Computed values

crystal & space group & method & remark & energy of mixing from In2B2PSb3 and In2B2PAs3 in the P-4m2 structure [meV/atom] \\
\hline
In4B4P2Sb5As & No. 42 & DFT-HSE06 & doubtful: it includes the strain energy of another functional's geometry & 0.374 \\
In4B4P2SbAs5 & I-42m & DFT-r2SCAN & - & -6.709 \\